DFT results

Ir2 Mg1 Zn6 (11$\bar{2}$0) (R$\bar{3}$m), 7.3 Å film
functional: r2SCAN
avg. NN distance r$_{NN}$: 2.495 angstrom
z$_{max}$ − z$_{min}$ of the slab's atomic positions: 6.117 angstrom
minimum interatomic distance: 2.413 angstrom

P2 Ru2 Sc1 (100) (I4/mmm), 4.0 Å film
functional: r2SCAN
avg. NN distance r$_{NN}$: 2.334 angstrom
z$_{max}$ − z$_{min}$ of the slab's atomic positions: 2.279 angstrom
minimum interatomic distance: 2.261 angstrom

Sb4 Te3 (11$\bar{2}$0) (R$\bar{3}$m), 4.3 Å film
functional: r2SCAN
avg. NN distance r$_{NN}$: 2.859 angstrom
z$_{max}$ − z$_{min}$ of the slab's atomic positions: 2.389 angstrom
minimum interatomic distance: 2.806 angstrom

Ba2Au2Sn (Immm), (100) surface, 7.1 Å film
functional: r2SCAN
avg. NN distance r$_{NN}$: 3.010 angstrom
z$_{max}$ − z$_{min}$ of the slab's atomic positions: 4.928 angstrom
minimum interatomic distance: 2.743 angstrom

TaRh2Al (I4/mmm), (100) surface, 4.0 Å film
functional: r2SCAN
avg. NN distance r$_{NN}$: 2.616 angstrom
z$_{max}$ − z$_{min}$ of the slab's atomic positions: 2.225 angstrom
minimum interatomic distance: 2.591 angstrom

Ir3 Ti1 (10$\bar{1}$0) (P6$_3$/mmc), 9.5 Å film
functional: r2SCAN
avg. NN distance r$_{NN}$: 2.654 angstrom
z$_{max}$ − z$_{min}$ of the slab's atomic positions: 7.644 angstrom
minimum interatomic distance: 2.626 angstrom

In2 Te1, (100)-cut slab, about 9 Å thick, with Au for the outermost In
functional: PBEsol
avg. NN distance r$_{NN}$: 2.720 angstrom
z$_{max}$ − z$_{min}$ of the atomic positions: 6.746 angstrom
nearest-neighbour distance from a substitution site to the rest of the slab: 2.694 angstrom

Ir5 Mo1 V4 (101) (P4/mmm), 10.8 Å film
functional: r2SCAN
avg. NN distance r$_{NN}$: 2.529 angstrom
z$_{max}$ − z$_{min}$ of the slab's atomic positions: 9.936 angstrom
minimum interatomic distance: 2.390 angstrom

AlB2-type VB$_2$ (10$\bar{1}$1) (P6/mmm), 15.6 Å film
functional: r2SCAN
avg. NN distance r$_{NN}$: 1.889 angstrom
z$_{max}$ − z$_{min}$ of the slab's atomic positions: 14.31 angstrom
minimum interatomic distance: 1.663 angstrom

In1 Pd2 Zr1 (110) (P4/mmm), 4.8 Å film
functional: r2SCAN
avg. NN distance r$_{NN}$: 2.697 angstrom
z$_{max}$ − z$_{min}$ of the slab's atomic positions: 2.741 angstrom
minimum interatomic distance: 2.642 angstrom

BaCuBiSe3 (P21/m), (010) surface, 8.3 Å film
functional: HSE06
avg. NN distance r$_{NN}$: 2.666 angstrom
z$_{max}$ − z$_{min}$ of the slab's atomic positions: 6.872 angstrom
minimum interatomic distance: 2.390 angstrom

Ca1 Rh1 Sb2 (100) (P4/nmm), 8.6 Å film
functional: r2SCAN
avg. NN distance r$_{NN}$: 2.770 angstrom
z$_{max}$ − z$_{min}$ of the slab's atomic positions: 7.023 angstrom
minimum interatomic distance: 2.523 angstrom

Ta1 Zn8 (100) (I4/mmm), 16.3 Å film
functional: r2SCAN
avg. NN distance r$_{NN}$: 2.586 angstrom
z$_{max}$ − z$_{min}$ of the slab's atomic positions: 15.04 angstrom
minimum interatomic distance: 2.537 angstrom

Cr1 N1 Si1 Ti1 (11$\bar{2}$0) (R3m), 4.3 Å film
functional: r2SCAN
avg. NN distance r$_{NN}$: 2.082 angstrom
z$_{max}$ − z$_{min}$ of the slab's atomic positions: 2.935 angstrom
minimum interatomic distance: 1.915 angstrom

Mg1 N2 Sn1, (100)-cut slab, about 9 Å thick ({10-10} on the underlying hexagonal axes), with Ge for the outermost Sn
functional: PBEsol
avg. NN distance r$_{NN}$: 1.940 angstrom
z$_{max}$ − z$_{min}$ of the atomic positions: 6.771 angstrom
nearest-neighbour distance from a substitution site to the rest of the slab: 1.762 angstrom

Al1 Ga1 S1 Se2 (010) (Cc), 5.7 Å film
functional: HSE06
avg. NN distance r$_{NN}$: 2.259 angstrom
z$_{max}$ − z$_{min}$ of the slab's atomic positions: 4.175 angstrom
minimum interatomic distance: 2.187 angstrom